Simulation summary

| Formula | Case | Functional | Remark | E_rem, lowest value among the sites found, any ligands sourced from the surface [eV] |
|---|---|---|---|---|
| initially clean GaAs(110) after adsorption of 8.9 H atoms per nm² | removal of one surface atom as AsH3(g), surface unit cell of 1.35 nm² | RPBE//r²SCAN+rVV10 | not checked against measurements; an upper bound | 1.44 |